Simulation summary

Within PBEsol, a 2D form of Sn₄Mg₃CdO₈ (remark: doubtful: the cell and its end members may not have kept one structure) is found to have a mixing energy relative to isostructural SnCdO₂ and SnMgO₂ sheets of 3.473 meV/atom.